When Ag3ScAl2O6 (space group C2/m) is calculated with r²SCAN, the mean distance from Al to its 6 nearest neighbours is 1.927 Å and the mean distance from Sc to its 6 nearest neighbours is 2.104 Å.
When Mg$_3$Al$_2$SiO$_8$ (space group Cm) is calculated with HSE, the mean distance from Al to its 6 nearest neighbours is 2.029 Å.
We ran r²SCAN on La$_2$Ir$_2$Al$_3$ (space group C2/m) and found that its mean distance from Al to its 6 nearest neighbours is 2.677 Å.
We ran GGA-PBEsol on Li$_3$AlGa$_2$O$_6$ (space group C2/m) and found that its mean distance from Al to its 6 nearest neighbours is 1.931 Å and its mean distance from Ga to its 6 nearest neighbours is 1.998 Å.